{"formula": "Hf1 S3", "sg": "P21/m", "case": "temperature: 600, doping: 21", "xc": "a relaxation time of 10 fs in r2SCAN with spin-orbit coupling", "power factor S²σ at optimal electron doping at 600 K for a relaxation time of 10 fs [μW/(cm K²)]": 29.1, "power factor S²σ at optimal hole doping at 600 K for a relaxation time of 10 fs [μW/(cm K²)]": 34.2}
{"formula": "K1 Se1", "sg": "Immm", "case": "temperature: 600, doping: 21", "xc": "a relaxation time of 10 fs in r2SCAN with spin-orbit coupling", "power factor S²σ at optimal electron doping at 600 K for a relaxation time of 10 fs [μW/(cm K²)]": 55.9, "power factor S²σ at optimal hole doping at 600 K for a relaxation time of 10 fs [μW/(cm K²)]": 13.8}
{"formula": "ScOCl", "sg": "R-3m", "case": "temperature: 600, doping: 21", "xc": "a relaxation time of 10 fs in r2SCAN with spin-orbit coupling", "power factor S²σ at optimal electron doping at 600 K for a relaxation time of 10 fs [μW/(cm K²)]": 25.1, "power factor S²σ at optimal hole doping at 600 K for a relaxation time of 10 fs [μW/(cm K²)]": 18.4}
{"formula": "H6 Mg1 Th1", "sg": "R-3m", "case": "temperature: 600, doping: 21", "xc": "a relaxation time of 10 fs in r2SCAN with spin-orbit coupling", "power factor S²σ at optimal electron doping at 600 K for a relaxation time of 10 fs [μW/(cm K²)]": 60.4, "power factor S²σ at optimal hole doping at 600 K for a relaxation time of 10 fs [μW/(cm K²)]": 87.8}
{"formula": "Nb1 Te4 Tl3", "sg": "I-43m", "case": "temperature: 600, doping: 21", "xc": "a relaxation time of 10 fs in r2SCAN with spin-orbit coupling", "power factor S²σ at optimal electron doping at 600 K for a relaxation time of 10 fs [μW/(cm K²)]": 52.0, "power factor S²σ at optimal hole doping at 600 K for a relaxation time of 10 fs [μW/(cm K²)]": 57.1}
{"formula": "S2 Sn1", "sg": "I-42d", "case": "temperature: 600, doping: 20", "xc": "a relaxation time of 10 fs in r2SCAN with spin-orbit coupling", "power factor S²σ at optimal electron doping at 600 K for a relaxation time of 10 fs [μW/(cm K²)]": 5.8, "power factor S²σ at optimal hole doping at 600 K for a relaxation time of 10 fs [μW/(cm K²)]": 42.0}
{"formula": "chalcopyrite CuBSe2", "sg": "I-42d", "case": "temperature: 600, doping: 20", "xc": "a relaxation time of 10 fs in r2SCAN with spin-orbit coupling", "power factor S²σ at optimal electron doping at 600 K for a relaxation time of 10 fs [μW/(cm K²)]": 37.0, "power factor S²σ at optimal hole doping at 600 K for a relaxation time of 10 fs [μW/(cm K²)]": 37.9}
{"formula": "Na2ThP2", "sg": "P-3m1", "case": "temperature: 600, doping: 21", "xc": "a relaxation time of 10 fs in r2SCAN with spin-orbit coupling", "power factor S²σ at optimal electron doping at 600 K for a relaxation time of 10 fs [μW/(cm K²)]": 53.6, "power factor S²σ at optimal hole doping at 600 K for a relaxation time of 10 fs [μW/(cm K²)]": 69.2}
{"formula": "Cu2 Si1 Te4 Zn1", "sg": "I-4", "case": "temperature: 600, doping: 20", "xc": "a relaxation time of 10 fs in r2SCAN with spin-orbit coupling", "power factor S²σ at optimal electron doping at 600 K for a relaxation time of 10 fs [μW/(cm K²)]": 16.2, "power factor S²σ at optimal hole doping at 600 K for a relaxation time of 10 fs [μW/(cm K²)]": 18.1}
{"formula": "H2 Mg3 Sb2 Sr1", "sg": "P-3m1", "case": "temperature: 600, doping: 20", "xc": "a relaxation time of 10 fs in r2SCAN with spin-orbit coupling", "power factor S²σ at optimal electron doping at 600 K for a relaxation time of 10 fs [μW/(cm K²)]": 40.7, "power factor S²σ at optimal hole doping at 600 K for a relaxation time of 10 fs [μW/(cm K²)]": 29.9}
{"formula": "UOBr4", "sg": "I4/m", "case": "temperature: 600, doping: 20", "xc": "a relaxation time of 10 fs in r2SCAN with spin-orbit coupling", "power factor S²σ at optimal electron doping at 600 K for a relaxation time of 10 fs [μW/(cm K²)]": 6.2, "power factor S²σ at optimal hole doping at 600 K for a relaxation time of 10 fs [μW/(cm K²)]": 12.4}
{"formula": "Tl3VSe4", "sg": "I-43m", "case": "temperature: 600, doping: 21", "xc": "a relaxation time of 10 fs in r2SCAN with spin-orbit coupling", "power factor S²σ at optimal electron doping at 600 K for a relaxation time of 10 fs [μW/(cm K²)]": 37.8, "power factor S²σ at optimal hole doping at 600 K for a relaxation time of 10 fs [μW/(cm K²)]": 58.1}
{"formula": "As1 Cs1 K2", "sg": "Fm-3m", "case": "temperature: 600, doping: 21", "xc": "a relaxation time of 10 fs in r2SCAN with spin-orbit coupling", "power factor S²σ at optimal electron doping at 600 K for a relaxation time of 10 fs [μW/(cm K²)]": 25.0, "power factor S²σ at optimal hole doping at 600 K for a relaxation time of 10 fs [μW/(cm K²)]": 59.4}
{"formula": "Be1 Li1 P1", "sg": "P4/nmm", "case": "temperature: 600, doping: 20", "xc": "a relaxation time of 10 fs in r2SCAN with spin-orbit coupling", "power factor S²σ at optimal electron doping at 600 K for a relaxation time of 10 fs [μW/(cm K²)]": 19.6, "power factor S²σ at optimal hole doping at 600 K for a relaxation time of 10 fs [μW/(cm K²)]": 24.2}
{"formula": "Ba1 Be2 P2", "sg": "I4/mmm", "case": "temperature: 600, doping: 20", "xc": "a relaxation time of 10 fs in r2SCAN with spin-orbit coupling", "power factor S²σ at optimal electron doping at 600 K for a relaxation time of 10 fs [μW/(cm K²)]": 18.0, "power factor S²σ at optimal hole doping at 600 K for a relaxation time of 10 fs [μW/(cm K²)]": 36.1}
{"formula": "Ce1 Cu2 P2", "sg": "P-3m1", "case": "temperature: 600, doping: 21", "xc": "a relaxation time of 10 fs in r2SCAN with spin-orbit coupling", "power factor S²σ at optimal electron doping at 600 K for a relaxation time of 10 fs [μW/(cm K²)]": 3.9, "power factor S²σ at optimal hole doping at 600 K for a relaxation time of 10 fs [μW/(cm K²)]": 88.0}
{"formula": "Cl6 Li1 Nb1", "sg": "R-3", "case": "temperature: 600, doping: 21", "xc": "a relaxation time of 10 fs in r2SCAN with spin-orbit coupling", "power factor S²σ at optimal electron doping at 600 K for a relaxation time of 10 fs [μW/(cm K²)]": 17.9, "power factor S²σ at optimal hole doping at 600 K for a relaxation time of 10 fs [μW/(cm K²)]": 24.4}
{"formula": "Bi2 Ca1 Li4", "sg": "R-3m", "xc": "Boltzmann transport at a constant relaxation time (r2SCAN's bands fitted to HSE06's, with spin-orbit coupling)", "power factor S²σ at optimal electron doping at 600 K for a relaxation time of 10 fs [μW/(cm K²)]": 38.9, "best-axis power factor S²σ at optimal electron doping at 600 K for a relaxation time of 10 fs [μW/(cm K²)]": 59.3, "power factor S²σ at optimal hole doping at 600 K for a relaxation time of 10 fs [μW/(cm K²)]": 11.7, "peak thermoelectric power factor (PF) for holes along the most favourable axis at 600 K with a constant relaxation time of 10 fs [μW/(cm K²)]": 12.3, "undoped Seebeck coefficient at 600 K [μV/K]": -7, "n-type conductivity mass at 600 K and a doping level of 10²⁰ cm⁻³ [m₀]": 0.37}
{"formula": "Hg5 O3", "sg": "C2", "case": "temperature: 600, doping: 20", "xc": "a relaxation time of 10 fs in r2SCAN with spin-orbit coupling", "power factor S²σ at optimal electron doping at 600 K for a relaxation time of 10 fs [μW/(cm K²)]": 10.3, "power factor S²σ at optimal hole doping at 600 K for a relaxation time of 10 fs [μW/(cm K²)]": 28.3}
{"formula": "Al1 Li3 P2", "sg": "P-4m2", "case": "temperature: 600, doping: 20", "xc": "a relaxation time of 10 fs in r2SCAN with spin-orbit coupling", "power factor S²σ at optimal electron doping at 600 K for a relaxation time of 10 fs [μW/(cm K²)]": 24.7, "power factor S²σ at optimal hole doping at 600 K for a relaxation time of 10 fs [μW/(cm K²)]": 39.3}
{"formula": "N1 Nd1 O1 Sr1", "sg": "P4/mmm", "case": "temperature: 600, doping: 20", "xc": "a relaxation time of 10 fs in r2SCAN", "power factor S²σ at optimal electron doping at 600 K for a relaxation time of 10 fs [μW/(cm K²)]": 23.6, "power factor S²σ at optimal hole doping at 600 K for a relaxation time of 10 fs [μW/(cm K²)]": 39.3}
{"formula": "TlInSe2", "sg": "R3m", "case": "temperature: 600, doping: 19", "xc": "a relaxation time of 10 fs in r2SCAN with spin-orbit coupling", "power factor S²σ at optimal electron doping at 600 K for a relaxation time of 10 fs [μW/(cm K²)]": 43.6, "power factor S²σ at optimal hole doping at 600 K for a relaxation time of 10 fs [μW/(cm K²)]": 19.6}
{"formula": "H4 Na2 Pt1", "sg": "I4/mmm", "case": "temperature: 600, bands: hse06, doping: 21", "xc": "Boltzmann transport at a constant relaxation time (r2SCAN's bands fitted to HSE06's, with spin-orbit coupling)", "power factor S²σ at optimal electron doping at 600 K for a relaxation time of 10 fs [μW/(cm K²)]": 9.0, "best-axis power factor S²σ at optimal electron doping at 600 K for a relaxation time of 10 fs [μW/(cm K²)]": 12.5, "n-type power factor anisotropy at 600 K (best-axis peak over worst-axis value at the same doping)": 1.7, "Seebeck coefficient at 600 K and a hole concentration of 10²¹ cm⁻³ in the constant relaxation time approximation [μV/K]": 184, "conductivity effective mass m*_c at 600 K for a hole concentration of 10²¹ cm⁻³ [m₀]": 4.66, "Fermi surface complexity factor at a hole concentration of 10²¹ cm⁻³ and 600 K": 0.8}
{"formula": "Ce1 Na2 P2", "sg": "P-3m1", "case": "temperature: 600, doping: 21", "xc": "a relaxation time of 10 fs in r2SCAN with spin-orbit coupling", "power factor S²σ at optimal electron doping at 600 K for a relaxation time of 10 fs [μW/(cm K²)]": 5.0, "power factor S²σ at optimal hole doping at 600 K for a relaxation time of 10 fs [μW/(cm K²)]": 67.0}